Computed values

* Co2Pd4As3 [Amm2]: DFT (r2SCAN) states at the Fermi level per eV per atom of its element (Co 3d) 0.62, states at the Fermi level per eV per atom of its element (Pd 4d) 0.18, states at the Fermi level per eV per atom of its element (As 4s) 0.048, states at the Fermi level per eV per atom of its element (As 4p) 0.20
* Cs2MnNbSe4 [Fddd, orthorhombic]: r2SCAN+rVV10 field gradient Vzz (Cs) -2.13 ×10²¹ V/m², field gradient's asymmetry (Cs) 0.70, quadrupole coupling size (Cs) 0.177 MHz, highest NQR line (Cs) 0.036 MHz, field gradient Vzz (Mn) -4.11 ×10²¹ V/m², field gradient's asymmetry (Mn) 0.07
* Sc8IrZn2 [C2/m, monoclinic]: DFT (r2SCAN) nearest neighbours (Sc–Ir) 2.67 Å, nearest neighbours (Sc–Zn) 2.67 Å
* C16H28N10NiO10 [P-1, triclinic]: r2SCAN+rVV10 hole mass (at 2° from c) 32 m_e
* Na4PbSi2Te6 [C2, monoclinic]: r2SCAN+rVV10 formation energy -0.71 eV/atom
* BiTiTeO6 [P-31c, trigonal]: r2SCAN shifted to the HSE06 gap refractive index at 589 nm (across c) 1.60, refractive index at 589 nm (along c) 2.35
* CoPt2Sn4 [R-3m]: DFT (r2SCAN) electrons per atom (filled shells, Sn 5p) 2.6, band centre from the Fermi level (filled shells, Sn 5p) -3.77 eV
* C10H4ClMnO4S [P-1, triclinic]: r2SCAN+rVV10 hole mass (at 3° from [10−1]) 2.3 m_e, hole mass (at 5° from [101]) 22 m_e
* Cs3CeY3Se8 [R-3m, rhombohedral]: r2SCAN+rVV10 volume 34.0 Å³/atom
* C18H12F4I2N2 [P-1, triclinic]: hybrid DFT (HSE06) calculated band gap 4.30 eV
* NiV2S4 [C2/m, monoclinic]: DFT (r2SCAN) mean Bader basin volume (Ni) 10.2 Å³, mean Bader basin volume (V) 9.3 Å³, mean Bader basin volume (S) 20.9 Å³
* TlCuInF6 [Imma, orthorhombic]: r2SCAN+U field gradient Vzz (Tl) -6.51 ×10²¹ V/m², field gradient's asymmetry (Tl) 0.64, field gradient Vzz (Cu) 28.9 ×10²¹ V/m², field gradient's asymmetry (Cu) 0.08, quadrupole coupling size (Cu) 154 MHz, highest NQR line (Cu) 76.8 MHz
* ZrRhGa4 [Cmcm, orthorhombic]: DFT (r2SCAN) interband ε2 (3 eV) 22, interband ε2 (5 eV) 10
* Sc4CN [P2/m, monoclinic]: DFT (r2SCAN) mean interband ε2 from 800 to 2500 nm 15
* Mg8RhIn5 [I-4, tetragonal]: DFT (r2SCAN) interband ε2 (3 eV) 7.3, interband ε2 (5 eV) 1.8
* fergusonite gadolinium tantalate [C2/c, monoclinic]: DFT (r2SCAN) electron mass (at 21° from c) 1.4 m_e, electron mass (at 21° from the normal to the bc plane) 2.5 m_e, electron mass (along b) 2.8 m_e
* La6CTe5 [C2/m, monoclinic]: r2SCAN+rVV10 colour CIELAB (L*) 53, colour CIELAB (a*) 3, colour CIELAB (b*) -9, colour CIELAB (C*) 10
* Ac3Ni2AlO9 [P-3m1, trigonal]: r2SCAN+U states at Fermi level with spin-orbit coupling 0.08 per eV per atom
* C12H14N2O [P2_1, monoclinic]: r2SCAN+rVV10 hole mass (along b) 7.0 m_e
* CdScIO6 [P-31c, trigonal]: DFT (r2SCAN) nearest neighbours (I–O) 1.88 Å, nearest neighbours (Sc–O) 2.11 Å, nearest neighbours (Cd–O) 2.34 Å
* La3Pd6Al2 [Im-3m]: DFT (r2SCAN) mean Bader charge (La) 1.33 e, mean Bader charge (Pd) -1.01 e, mean Bader charge (Al) 1.07 e
* Zr2VAg [P4/mmm, tetragonal]: DFT (r2SCAN) states at the Fermi level per eV per atom of its element (Zr 4d) 0.91, states at the Fermi level per eV per atom of its element (V 3d) 0.58, states at the Fermi level per eV per atom of its element (Ag 4d) 0.075
* Mg3MnSe4 [P-43m, cubic]: hybrid DFT (HSE06) calculated least direct gap 3.33 eV
* Zr2Mn5B4 [Fmmm, orthorhombic]: DFT (r2SCAN) electrons per atom (filled shells, Zr 4d) 3.0, band centre from the Fermi level (filled shells, Zr 4d) -2.56 eV, electrons per atom (filled shells, Mn 3d) 5.7, band centre from the Fermi level (filled shells, Mn 3d) -2.59 eV, electrons per atom (filled shells, B 2p) 2.7, band centre from the Fermi level (filled shells, B 2p) -3.54 eV
* Ca2HgO2Br2 [C2/m]: r2SCAN+SOC valence spin splitting 0.00 meV, valence spin splitting coefficient α 0.00 eV Å, conduction spin splitting 0.00 meV, conduction spin splitting coefficient α 0.00 eV Å
* Rb2YOs3O12 [R-3m]: DFT (r2SCAN) magnetisation 0.075 T, spin polarisation at Fermi level 76 %
* Zr2GeC MAX phase: DFT (r2SCAN) nearest neighbours (Zr–C) 2.31 Å, nearest neighbours (Zr–Ge) 2.89 Å
* C9H4ClErN2O8 [P-1, triclinic]: r2SCAN+rVV10 electron mass (at 24° from the normal to the bc plane) 13 m_e, electron mass (at 19° from [110]) 17 m_e, electron mass (at 9° from [011]) 20 m_e
* SrPd2Sb2 [P21/m]: DFT (r2SCAN) states at the Fermi level per eV per atom of its element (Sr 4d) 0.33, states at the Fermi level per eV per atom of its element (Pd 4d) 0.27, states at the Fermi level per eV per atom of its element (Sb 5s) 0.047, states at the Fermi level per eV per atom of its element (Sb 5p) 0.46
* perovskite SrPdH3: DFT (r2SCAN) field gradient Vzz (Sr) 0.00 ×10²¹ V/m², field gradient Vzz (Pd) 0.00 ×10²¹ V/m², field gradient Vzz (H) 0.25 ×10²¹ V/m², field gradient's asymmetry (H) 0.00, quadrupole coupling size (H) 0.017 MHz, highest NQR line (H) 0.013 MHz
* V4GaPN2 [P-6m2, hexagonal]: DFT (r2SCAN) log moment slope with log volume 10.2, hydrostatic bulk modulus 182 GPa
* SrYb2(PO4)2·2H2O [C2/m, monoclinic]: DFT (r2SCAN) resistivity times mean free path along worst axis 334 ×10⁻¹⁶ Ω m²